{"compound": "cubic SrTiO3 (Pm-3m) with Mo on 12.5% of the Ti sites (2.1×10²¹ cm⁻³)", "system": "periodic array of neutral dopants, at the undoped r2SCAN lattice, site symmetry m-3m", "method": "r²SCAN", "remark": "not checked against measurements", "interatomic distance from Mo averaged over its first nearest neighbors (1NN) [angstrom]": 1.968, "displacement of the Mo atom from its ideal lattice site [angstrom]": 0.00, "magnetic moment per dopant atom [μ_B]": 2, "mean bond distance between the atom to be replaced and its first neighbours in the perfect host crystal [angstrom]": 1.953}